{"compound": "reaction 3/2 Zn(C2H5)2(g) + RuOF4(g) → Ru(s) + 3/2 ZnF2(g) + 1/2 CF2O(g) + 5/2 C2H6(g) + 1/2 CO(g)", "method": "ωB97M-V with measured sublimation enthalpies", "remark": "this method missed its lab check", "reaction enthalpy at 298 K [eV]": -7.32}
{"compound": "SnPdLa", "space_group": "No. 189", "system": "crystal structure from r2SCAN", "method": "HSE06 + Boltzmann transport with a constant mean free path", "remark": "the same calculation in r2SCAN missed its lab check; so anisotropic that a polycrystal's value can lie far from the mean", "apparent carrier density from the size of the mean Hall coefficient at 295 K [×10²² cm⁻³]": 0.712, "Hall mobility at 295 K per nm of mean free path [cm²/(V s)]": 1.96}
{"compound": "amorphous InGaZnO_x (In/Ga/Zn molar ratio 2/1/2)", "system": "O atom (bonded to 2 In and 1 Zn; 3.19 Å from the defect) at interstitial H (charge -1; as a hydroxyl; nearest metals Zn at 2.6 Å, In at 2.7 Å, In at 2.7 Å, In at 2.8 Å and Zn at 3.0 Å)", "method": "HSE06 on r2SCAN geometries", "remark": "such values missed their lab check; a learned potential made the glass; metals trap two of the electrons, and in HSE06 such forms are almost never as stable as charge +1; includes a lasting rearrangement of the glass; the sign means little, as η is near 1", "quadrupole coupling C_Q of ¹⁷O [MHz]": -5.55}
{"compound": "amorphous SiBCN with 8% H (modelled as Si28B24N54C8H10)", "system": "reaction B-N + H2 → B-H + H-N of one molecule with one B-N bond, at one 1.49 Å bond picked as typical, with the attacked B bonded to 2 N and 1 C, and the leaving N to 1 B and 2 Si at angles of 104° and 129° to the bond", "method": "r2SCAN+rVV10", "remark": "the glass is a bond-switching model; this glass's gap and easiest reactions may be those of defects", "zero-point correction to the energy of the molecule beside the bond before it reacts (relative to the free gas and the empty glass) [eV]": 0.04, "zero-point correction to the reaction energy (from the free gas and the empty glass) [eV]": 0.29}
{"compound": "initially bare Si(100), with buckled dimers (p(2×2)), after adsorbing 6.8 HF per nm²", "system": "removal of one surface atom as SiF2(g), 1.18 nm² cell", "method": "HSE06//r2SCAN+rVV10", "remark": "not checked against measurements; a rebuilt layer, which a real surface needn't reach; an upper bound", "removal energy (at the easiest site found, with any ligands taken from the surface) [eV]": 2.06}
{"compound": "amorphous SiO2 with 4.1 OH per nm²", "system": "inhibitor layer of 3-hexyne (bound by hexyne + H* → C6H11*), 1.45 nm² cell", "method": "HSE06-D3(BJ)//r2SCAN+rVV10", "remark": "r2SCAN+rVV10 missed its lab check on layers' densities and losses; one patch of a glass that a learned potential made; the slab has a lower form; this layer may not form", "reaction energy per added molecule (from 0 to 0.7 per nm²) [eV]": -1.77, "reaction energy per added molecule (from 0.7 to 1.4 per nm²) [eV]": -1.58, "reaction energy per added molecule (from 1.4 to 2.1 per nm²) [eV]": -1.54, "reaction energy per added molecule (from 2.1 to 2.8 per nm²) [eV]": -1.41, "reaction energy per added molecule (from 2.8 to 3.4 per nm²) [eV]": -1.22, "reaction energy per added molecule (from 3.4 to 4.1 per nm²) [eV]": -0.27}
{"compound": "electron-impact ion-pair formation from gas-phase SiBr₃ giving SiBr₂⁺ and Br⁻", "method": "B2GP-PLYP-D3(BJ)//ωB97X-D3(BJ)", "remark": "not checked against measurements", "thermochemical threshold energy at 0 K [eV]": 8.11}
{"compound": "first transition state in the aqueous cleavage of the Si-Si bond of Si(OH)F2-SiH3 (a cluster model of silicon) by water", "system": "3 further explicit waters, in pure water, associative path; at this point: Si-O forms and 2 H transfers", "method": "ωB97M-V/SMD//B3LYP-D4", "Si-Si Wiberg bond order (bond to the leaving group)": 0.87, "intrinsic atomic orbital charge on the central Si [e]": 1.61, "intrinsic atomic orbital charge on the leaving Si [e]": 0.25, "Si-O Wiberg bond order (forming bond)": 0.51}
{"compound": "hydrogenated amorphous SiC with 42 atomic percent hydrogen (simulated as Si₄₀C₄₄H₆₀)", "system": "one N2 molecule, at one supercell's bottleneck, with a closest N–H contact of 2.06 Å and its centre 1.63 Å from the nearest atom of the empty host", "method": "transition-state theory on r2SCAN+rVV10", "remark": "not checked against measurements; the glass is a bond-switching model; the top is approximate, as no saddle converged; uncertain by an order of magnitude or more; a real film may be far more permeable", "log10 of the permeability in mol/(m s Pa) (that cell's, dilute gas, 25 °C)": -36.3, "log10 of the permeability in mol/(m s Pa) (that cell's, dilute gas, 200 °C)": -28.5, "log10 of the permeability in mol/(m s Pa) (that cell's, dilute gas, 400 °C)": -24.5}
{"compound": "BH₃* + F* → BH₂* + HF* over Mo(110) at an F precoverage of 10.7 per nm²", "system": "slab area 1.12 × 10⁻¹⁴ cm² per cell", "method": "RPBE//rev-vdW-DF2", "remark": "not checked against measurements; the layer rearranges into a higher form than its reference, and a lower one may exist; an adsorbed state may be short-lived; the layer has a lower arrangement that the search missed", "reaction energy (each species adsorbed separately) [eV]": 0.83}
{"compound": "surface-fluorinated wurtzite ZnO(101̄0), θ(F) = 11.9 nm⁻²", "system": "reaction Zn(Me2amd)* + F* + H(Me2amd)(g) → Zn(Me2amd)2* + HF(g) (Me2amd = N,N'-dimethylacetamidinate) at a top Zn atom (originally bonded to 4 F and 1 O), periodic surface cell, 1.34 nm² in area", "method": "rev-vdW-DF2//r2SCAN+rVV10", "remark": "not checked against measurements; the surface is metastable, as it has a lower form", "reaction energy of the ligand's uptake [eV]": -0.29}
{"compound": "gas-phase reaction PbF → Pb + F", "method": "r2SCAN-D4//PBE0-D3(BJ)", "remark": "spin-orbit coupling is treated only roughly", "bond dissociation enthalpy at 298 K [kJ/mol]": 396.6}